Compound; Case; Method; Remark; Result
bare β-Si3N4(0001); "surface N atom (bonded to 2 Si, and to Ge of the adsorbate; 0.3 Å below the adsorbate-free surface's top heavy atom) beside reacted GeH4 (split into GeH3 (on N and Si) and H (on Si)), coverage 0.67 per nm²"; PBEsol ΔSCF on r2SCAN+rVV10 geometries; "its lab check passed, but had no case like this; the surface is metastable, as it has a lower form; other products may be lower"; "N 1s BE (vs. E_vac of the adsorbate-free surface, one-point calibration to experiment) 403.61 eV; N 1s core-level shift with respect to the substrate line 0.80 eV"
GaN (10-10) face with all top gallium sites singly occupied by NH2 and all top nitrogen sites singly occupied by hydrogen; "surface N atom (bonded to 3 H and Ga; donating an H bond to N, donating an H bond to O; 0.1 Å above the adsorbate-free surface's top heavy atom) beside reacted acetylacetone (enol) (split into C5H7O2 (with no bond to the surface) and H (on N)), coverage 1.01 per nm²"; HSE06 ΔSCF on r2SCAN+rVV10 geometries; "its lab check passed, but had no case like this; other products may be lower"; "N 1s BE (vs. E_vac of the adsorbate-free surface, one-point calibration to experiment) 404.20 eV; N 1s core-level shift with respect to the substrate line 3.01 eV"
clean m-HfO2(001); N atom (bonded to N and O) of intact adsorbed N2O, coverage 0.95 per nm²; r2SCAN ΔSCF on r2SCAN+rVV10 geometries; "its lab check passed, but had no case like this; the surface is metastable, as it has a lower form; less sure, as electrons probably drifted into a level that the hole pulls down"; N 1s BE (vs. E_vac of the adsorbate-free surface, one-point calibration to experiment) 407.08 eV
fully oxygen-covered TiN(111), with the O adatoms extending the N sublattice and a third of them carrying H; "N atom (in C12H35HfN4; bonded to 2 C and Hf) of reacted Hf(NEtMe)4 (turned into C12H35HfN4 (with H3 from the slab, on O)), coverage 0.62 per nm²"; PBEsol ΔSCF on r2SCAN+rVV10 geometries; "its lab check passed, but had no case like this; an idealized termination; other products may be lower; the hole is probably overscreened in this small cell; a charge-transfer final state, so the main line may lie higher"; "N 1s BE (vs. E_F, one-point calibration to experiment) 399.58 eV; N 1s core-level shift with respect to the substrate line 2.15 eV"
bare Cu(111) slab; "N atom (bonded to 2 C and W, and to Cu of the surface; one of 2 alike) of intact adsorbed W(NtBu)2(NMe2)2, coverage 0.67 per nm²"; r2SCAN ΔSCF on r2SCAN+rVV10 geometries; its lab check passed, but had no case like this; N 1s BE (vs. E_F, one-point calibration to experiment) 398.66 eV